A surface Mg atom (bonded to 5 O, and to O of the adsorbate; level with the adsorbate-free surface's top heavy atom; one of 3 alike) beside intact adsorbed W(CO)6 on clean MgO(100) slab (coverage 0.71 × 10¹⁴ cm⁻²) was studied in r²SCAN+rVV10, where its smallest bond length d(Mg–O) equals 2.09 Å, its distance from Mg to its farthest bonded O neighbor equals 2.16 Å and its magnesium–oxygen bond distance to the adsorbate equals 2.35 Å.